compound & system & theory & remark & log10 of the reverse reaction rate per site in s⁻¹ at unit coverages and 300 °C \\
\hline
MoOI$_2$* dissociation to MoOI* + I* on O/Mo(110) with 10.7 O atoms/nm² & 1.12 nm² cell & harmonic transition-state theory on rev-vdW-DF2 & this method missed its lab check on clean surfaces' barriers; the layer rearranges into a higher form than its reference, and a lower one may exist; the layer has a lower arrangement that the search missed; the barrier may be too high, as the path starts above the reactants' lowest state; no saddle, and the path may rise further & -9.2 \\
hydrogen transfer from adsorbed CH$_2$NH$_2$ to the Si-terminated (10$\bar{1}$1) surface of hexagonal MoSi$_2$ to form adsorbed CH$_2$NH & - & harmonic transition-state theory on optB88-vdW//rev-vdW-DF2 & the same calculation in rev-vdW-DF2 missed its lab check on barriers & 1.6 \\